Simulation summary

Zn2CdMg2Se5 (Imm2), temperature: 300, grain: 20, mass of: Mg, mass: 112.4 / Boltzmann equation in r2SCAN, with Mg's mass set to 112.4 / directionally averaged κL at 300 K from the r2SCAN phonon BTE with one element's mass altered 7.18 W/(m·K) / lattice thermal conductivity along the most conductive direction at 300 K (BTE, r2SCAN, atomic mass of one element changed) 8.09 W/(m·K) / lattice thermal conductivity along the least conductive direction at 300 K (BTE, r2SCAN, one element's atomic mass modified) 5.88 W/(m·K) / lattice thermal conductivity anisotropy κ_max/κ_min at 300 K with one element's mass changed (BTE, r2SCAN) 1.38 / κ_lat (avg., isotopically pure, 300 K, r2SCAN-BTE, mass of one element modified) 7.38 W/(m·K) / r²SCAN BTE mode-averaged phonon linewidth normalized by frequency at 300 K with mass substitution on one element 1.38 %